Computed values

K1 O1 (P-62m, no. 189), N substituting for O (site 1 of 2), site fraction 1/18 | SevenNet-0 (machine-learned potential) | substitution energy 2.52 eV
(010) Ge2 Ni1 Pt1 surface (Pmc21, no. 26), 17.9-Å-thick slab | PW91 | density of states within about 0.2 eV of the Fermi level 0.430 states/eV per atom